At the HSE06 level, PbSnSTe (space group P21/m) (remark: doubtful: it includes the strain energy of another functional's geometry) shows an energy relative to the ordered R3m structure of -5.709 meV atom⁻¹.
According to GFN1-xTB (tight binding), In2PAs (space group P-4m2) has an energy relative to the ordered R3m structure of -4.395 meV atom⁻¹.
At the PET-MAD-S 1.6+D3(BJ) (machine-learned potential) level, Cd2SeTe (space group F-43m) shows an energy relative to the ordered R3m structure of 0.270 meV atom⁻¹.
According to SevenNet-0+D3(BJ) (machine-learned potential), Al2PSb (space group P-4m2) (Pm order with 67% unlike pairs) has an energy relative to the ordered R3m structure of -11.08 meV atom⁻¹.
According to PET-OMat-S (machine-learned potential), B2NP (space group R3m) (Pm order with 50% unlike pairs) has an energy relative to the ordered R3m structure of 1.243 meV atom⁻¹.